Calculated properties

monoclinic SnZnGe2O6 [C2/c, monoclinic], (010)-oriented surface, 10.2 Å thick film; MACE-MPA-0 (machine-learned potential); surface energy 0.6 J/m²